DFT results

crystal  symmetry  system  method  remark  result
tetragonal Hf$_{2}$Pt$_{9}$Sb  P4/mmm, tetragonal  -  DFT-r2SCAN  -  electric field gradient V$_{zz}$ at Hf -1.49 ×10²¹ V/m²; absolute value of eQV_zz/h at the hafnium nucleus 121 MHz; highest nuclear quadrupole resonance frequency of hafnium 26.0 MHz
monoclinic KCaMnCl$_{6}$  C2/c, monoclinic  -  r²SCAN + SOC  -  Mn orbital moment for magnetization along [1 0 0.72] 0.005 Bohr magnetons
FrAuBr4  P21/c  -  r²SCAN+rVV10  -  electric field gradient V$_{zz}$ at Au 4.57 ×10²¹ V/m²; Au quadrupolar asymmetry parameter η$_{Q}$ 0.47; absolute value of eQV_zz/h at the gold nucleus 60.5 MHz; highest nuclear quadrupole resonance frequency of gold 31.3 MHz
orthorhombic Ti$_{11}$Pt$_{4}$Zn$_{9}$  Cmmm, orthorhombic  -  DFT-r2SCAN  -  electric field gradient V$_{zz}$ at Pt 21.2 ×10²¹ V/m²; Pt quadrupolar asymmetry parameter η$_{Q}$ 0.56
Bi$_{2}$Al$_{4}$O$_{9}$ (001) (Pbam) deposited on Bi$_{2}$Se$_{3}$O$_{10}$ (100) (C2/c)  -  -  r²SCAN+rVV10 with HSE06 band edges  this method missed its lab check  conduction-band offset (Bi$_{2}$Al$_{4}$O$_{9}$ minus Bi$_{2}$Se$_{3}$O$_{10}$) 0.29 eV
hexagonal RaSr$_{3}$Mn$_{4}$O$_{12}$  P-6m2, hexagonal  -  DFT-r2SCAN  -  critical temperature for antiferromagnetic order 191 K; mean-field transition temperature T$_{MF}$ 326 K; energy width of the spin-wave spectrum 60 meV; maximum spin-wave velocity 16 km/s
ErBi on β-Ga2O3(-201)  -  -  r²SCAN with HSE06 band edges  this method failed its lab check; 4f levels left out  φ$_{Bn}$ -0.03 eV; φ$_{Bp}$ 4.21 eV
hexagonal La$_{3}$Mg$_{3}$PtAu$_{2}$  P-62m, hexagonal  -  DFT-r2SCAN  -  absolute value of eQV_zz/h at the gold nucleus 379 MHz; highest nuclear quadrupole resonance frequency of gold 189 MHz
TlCuVCl5  C2/c  -  r²SCAN + SOC  -  MAE per unit volume 0.055 MJ/m³; MAE 0.065 meV per magnetic atom
monoclinic C$_{6}$H$_{6}$CoN$_{8}$O$_{4}$  C2/c, monoclinic  -  r²SCAN+rVV10  -  N 2p PDOS per atom integrated over occupied states 2.7; N 2p-band center vs. VBM (occupied states) -5.32 eV; H 1s PDOS per atom integrated over occupied states 0.6; H 1s-band center vs. VBM (occupied states) -7.33 eV
triclinic Hf$_{2}$ON$_{2}$  P1, triclinic  iron replacing hafnium, Wyck. 1a, frac. coords. 0.53 0.76 0.72  r²SCAN with HSE06 band edges  further charges may be stable  (0/+) charge transition level above the VBM 0.39 eV
magnetoplumbite-type SrGa$_{12}$O$_{19}$  -  valence-band holes  r²SCAN + SOC  -  Seebeck coefficient S at room temperature and doping concentration 1e+18 cm⁻³ 618 μV/K; Seebeck coefficient S at room temperature and doping concentration 1e+19 cm⁻³ 420 μV/K; Seebeck coefficient S at room temperature and doping concentration 1e+20 cm⁻³ 229 μV/K; Seebeck coefficient S at room temperature and doping concentration 1e+21 cm⁻³ 111 μV/K
orthorhombic FrMn$_{2}$F$_{6}$  Imma, orthorhombic  -  r²SCAN+U  -  net spin moment 1.00 μB per atom
monoclinic SrNi$_{2}$F$_{8}$  C2, monoclinic  -  r²SCAN+U  -  single-axis rms displacement u$_{rms}$ (Sr, 0 K) 0.044 angstrom; single-axis rms displacement u$_{rms}$ (Ni, 0 K) 0.038 angstrom; single-axis rms displacement u$_{rms}$ (F, 0 K) 0.063 angstrom
tetragonal CaFeZnP  P4/nmm, tetragonal  -  DFT-r2SCAN  -  critical temperature for antiferromagnetic order 403 K; minimum magnon velocity v$_{min}$ 39 km/s
orthorhombic CaPtCuAl$_{5}$  Imm2, orthorhombic  -  DFT-r2SCAN  -  electric field gradient V$_{zz}$ at Pt 2.28 ×10²¹ V/m²; Pt quadrupolar asymmetry parameter η$_{Q}$ 0.76